First-principles data

compound	symmetry	case	theory	remark	result
double perovskite Ba2InSbO6	-	substitutional mercury impurity at the indium site (Hg_In), sublattice concentration 1/4	PBEsol	doubtful	calculated widest band gap in the vicinity of the Fermi level 0.914 eV
InGaZnO4	R3m	Fe substituting for In, 1 in 4	PBEsol	-	substitution energy 1.73 eV